Computed values

Si(111) covered by 1 ML H (one per top Si atom), etch step (*Si)Si(OH)3 + HF(g) → *SiH + SiF(OH)3(g) (HF breaking the last Si-Si back bond; once the site has reacted with 2 H2O), 1.15 nm² slab cell; RPBE//r²SCAN+rVV10 (remark: not checked against measurements); E<sub>ads</sub> of the reactant prior to reaction (more negative = stronger binding) -0.29 eV; ΔE<sub>rxn</sub> (separated reactants → separated products) -2.27 eV; reaction energy to the adsorbed products, referenced to the separated reactants, excluding desorption -2.02 eV; product desorption energy -0.25 eV
(101)-oriented alpha-cristobalite SiO<sub>2</sub> with a silanol number of 4.9 OH/nm2 (all single silanols), reaction O-H* + NbCl5 → O-NbCl4* + HCl (first ligand exchange), A<sub>cell</sub> = 1.63 nm²; HSE06-D3(BJ)//r²SCAN+rVV10 (remark: not checked against measurements); E(pre-reaction complex) − E(surface) − E(gas-phase reactant) -1.12 eV; ΔE<sub>rxn</sub> (separated reactants → separated products) -0.69 eV; reaction energy at the best site found, after byproduct desorption and relative to the separated reactants -0.60 eV; ΔE<sub>rxn</sub> from separated reactants to products still adsorbed on the surface -1.05 eV; desorption energy of the gas-phase product 0.36 eV